DFT results

| formula | case | functional | remark | E(+2/0) − E_v, orthorhombic HfO2 [eV] |
|---|---|---|---|---|
| O vacancy with 2 H atoms added near the interface between orthorhombic HfO2(100) and amorphous SiO2 | at a depth of 0.3 Å in orthorhombic HfO2, measured from interface 1 | HISS | one site in one model; the same calculation in HSE06 missed its lab check | 4.46 |